Calculations on monoclinic Ca2YbRuO6 [P21/c] with DFT-r2SCAN yield a gap slope with pressure of 7.0 meV/GPa, a calculated gap slope with log volume of -1.10 eV, a calculated least direct gap slope with log volume of -1.11 eV, a log moment slope with log volume of 0.06 and a hydrostatic bulk modulus of 157 GPa. With r²SCAN+rVV10, we obtain for orthorhombic RbTb2Ag3Te5 [Cmcm] (remark: 4f levels left out) a gap slope with pressure of -81.7 meV/GPa, a calculated gap slope with log volume of 3.02 eV, a calculated least direct gap slope with log volume of 2.03 eV and a hydrostatic bulk modulus of 37.0 GPa. With DFT-r2SCAN, we obtain for monoclinic rubidium metaphosphate [P21/c] a gap slope with pressure of 160 meV/GPa, a calculated gap slope with log volume of -4.56 eV, a calculated least direct gap slope with log volume of -4.60 eV and a hydrostatic bulk modulus of 28.5 GPa. With r²SCAN+rVV10, we obtain for monoclinic NbS2Cl2 [C2/m] a gap slope with pressure of -43.2 meV/GPa, a calculated gap slope with log volume of 1.03 eV, a calculated least direct gap slope with log volume of 1.03 eV and a hydrostatic bulk modulus of 23.8 GPa. With r²SCAN+rVV10, we obtain for monoclinic MgGeSe3 [P21/m] a gap slope with pressure of 12.1 meV/GPa, a calculated gap slope with log volume of -0.21 eV, a calculated least direct gap slope with log volume of -0.21 eV and a hydrostatic bulk modulus of 17.2 GPa. Calculations on C6H6BBrO2 [P-1] with r²SCAN+rVV10 yield a gap slope with pressure of -196 meV/GPa, a calculated gap slope with log volume of 2.16 eV, a calculated least direct gap slope with log volume of 2.29 eV and a hydrostatic bulk modulus of 11.0 GPa. With DFT-r2SCAN, we obtain for cubic In2Sn2O7 [Fd-3m] a gap slope with pressure of 36.7 meV/GPa, a calculated gap slope with log volume of -6.88 eV, a calculated least direct gap slope with log volume of -6.88 eV and a hydrostatic bulk modulus of 187 GPa. Calculations on tetragonal Mg14ZnVO16 [P4/mmm] with r²SCAN+U yield a gap slope with pressure of 37.6 meV/GPa, a calculated gap slope with log volume of -6.37 eV, a log moment slope with log volume of 0.08 and a hydrostatic bulk modulus of 170 GPa.